At the LAK level, K₂ThI₂Br₄ (C2/m) (remark: doubtful: it includes the strain energy of another functional's geometry) shows a ΔE_mix vs. P-31m K₂ThI₆ and P-31m K₂ThBr₆ of -0.595 meV per atom.